{"formula": "HgZn4Te5", "sg": "Imm2", "xc": "DFT-PBEsol", "transverse speed of sound in a polycrystal [km/s]": 1.858, "elastic Debye temperature [K]": 201.0}
{"formula": "cubic CaHg3F8", "sg": "Pm-3m, No. 221", "xc": "DFT (LDA)", "transverse speed of sound in a polycrystal [km/s]": 1.908, "elastic Debye temperature [K]": 270.1}
{"formula": "monoclinic In3Al2GaP6", "sg": "C2/m, No. 12", "xc": "PET-OMAD-S (machine-learned potential)", "transverse speed of sound in a polycrystal [km/s]": 3.160, "elastic Debye temperature [K]": 397.7}
{"formula": "monoclinic CdHgZnS3", "sg": "Cm, No. 8", "xc": "DFT-PBEsol", "transverse speed of sound in a polycrystal [km/s]": 1.926, "elastic Debye temperature [K]": 227.2}